Computed values

- tetragonal Os1 Zr4 (space group No. 87): the Boltzmann equation for a metal (on r2SCAN's electron-phonon coupling, with PBEsol's spin-orbit correction) r2SCAN electron mean free path at 300 K, including any spin-orbit correction 2.2 nm, intrinsic (phonon-limited) resistivity ρ_e-ph at T = 300 K (r²SCAN plus SOC correction, if any) 57.68 μΩ-cm, r2SCAN square-wire resistivity ρ (w = 8 nm, T = 300 K, any SOC correction included) 48.2 μΩ-cm, Drude momentum relaxation time of electrons at 300 K in r2SCAN, with any spin-orbit coupling correction included 5.2 fs, maximum-to-minimum directional resistivity ratio 1.81, phonon-limited resistivity along the most conductive direction at 300 K 40.53 μΩ-cm
- orthorhombic C2 La1 Ni1 (space group No. 38): phonons alone in r2SCAN, at 300 K r2SCAN electron mean free path at 300 K, including any spin-orbit correction 2.4 nm, ρ_ph(300 K) 78.71 μΩ-cm
- orthorhombic Ga1 Rh1 Y1 (space group No. 62): phonons alone in r2SCAN, at 300 K r2SCAN electron mean free path at 300 K, including any spin-orbit correction 3.7 nm, intrinsic (phonon-limited) resistivity ρ_e-ph at T = 300 K (r²SCAN plus SOC correction, if any) 47.94 μΩ-cm
- trigonal Ag2 Pt1 (space group No. 164): the Boltzmann equation for a metal (on r2SCAN's electron-phonon coupling, with PBEsol's spin-orbit correction) r2SCAN electron mean free path at 300 K, including any spin-orbit correction 28.9 nm, intrinsic (phonon-limited) resistivity ρ_e-ph at T = 300 K (r²SCAN plus SOC correction, if any) 4.33 μΩ-cm, r2SCAN square-wire resistivity ρ (w = 8 nm, T = 300 K, any SOC correction included) 12.3 μΩ-cm, electron momentum relaxation time at 300 K (Drude model) 25.4 fs, ρ_max/ρ_min over directions (r2SCAN, SOC-corrected where applicable) 1.57, r2SCAN electron-phonon resistivity at 300 K in the lowest-resistivity direction, including any SOC correction 3.81 μΩ-cm